Calculations on hexagonal Y2NiAl3 in P6_3/mmc with r²SCAN yield a minimum nickel–aluminum bond distance d_min of 2.65 Å and a minimum yttrium–aluminum bond distance d_min of 3.13 Å.
Calculations on tetragonal Pa2FePt3Si4 in P-4m2 with r²SCAN yield a minimum platinum–silicon bond distance d_min of 2.40 Å, a minimum iron–silicon bond distance d_min of 2.42 Å and a minimum protactinium–iron bond distance d_min of 3.11 Å.
With r²SCAN, we obtain for tetragonal TaPd6Te in P4/mmm a NN Pd–Pd separation of 2.73 Å, a minimum tantalum–palladium bond distance d_min of 2.73 Å and a minimum palladium–tellurium bond distance d_min of 2.81 Å.
Calculations on Cs2CeHo2S6 in C2/m with r2SCAN+rVV10 yield a minimum cerium–sulfur bond distance d_min of 2.73 Å, a minimum holmium–sulfur bond distance d_min of 2.73 Å and a minimum cesium–sulfur bond distance d_min of 3.49 Å.
With r²SCAN, we obtain for Ca2ZrIr4Ga3 in P-4m2 a minimum iridium–gallium bond distance d_min of 2.48 Å, a minimum zirconium–iridium bond distance d_min of 2.62 Å and a minimum calcium–gallium bond distance d_min of 3.15 Å.
With r2SCAN+rVV10, we obtain for rhombohedral Li2PbGeCl6 in R3 a minimum lithium–chlorine bond distance d_min of 2.40 Å, a minimum germanium–chlorine bond distance d_min of 2.46 Å and a minimum lead–chlorine bond distance d_min of 2.77 Å.
With r²SCAN, we obtain for Rb5CuO2(CO3) in Pmm2 a minimum carbon–oxygen bond distance d_min of 1.30 Å, a minimum copper–oxygen bond distance d_min of 1.79 Å and a minimum rubidium–oxygen bond distance d_min of 2.74 Å.
Calculations on orthorhombic NaGdTiO4 in Pbcm with r²SCAN yield a minimum titanium–oxygen bond distance d_min of 1.74 Å, a minimum gadolinium–oxygen bond distance d_min of 2.22 Å and a minimum sodium–oxygen bond distance d_min of 2.28 Å.
With r²SCAN, we obtain for Cs3YAc2O6 in C2/m a minimum yttrium–oxygen bond distance d_min of 2.35 Å, a minimum actinium–oxygen bond distance d_min of 2.55 Å and a minimum cesium–oxygen bond distance d_min of 3.08 Å.
With r²SCAN, we obtain for Sr2InSn in Fm-3m a minimum strontium–indium bond distance d_min of 3.51 Å and a minimum strontium–tin bond distance d_min of 3.51 Å.
With r²SCAN, we obtain for tetragonal VW2B2 in P4/mbm a NN B–B separation of 1.90 Å, a minimum tungsten–boron bond distance d_min of 2.33 Å and a minimum vanadium–boron bond distance d_min of 2.36 Å.
With r²SCAN, we obtain for orthorhombic MgAg2 in Cmcm a minimum magnesium–silver bond distance d_min of 2.84 Å.